Calculated properties

Q: What does DFT-LDA give for CoPt3Al4 [Im-3m, no. 229] (remark: doubtful: it includes the strain energy of another functional's geometry)?
A: The energy of mixing from CoAl and PtAl in the Pm-3m structure is 41.99 meV/atom.

Task: estimate the MS1 result for CoPtAl2 [P4/mmm] (remark: doubtful: the cell and its end members may not have kept one structure).
Answer: energy of mixing from CoAl and PtAl in the Pm-3m structure -0.375 meV/atom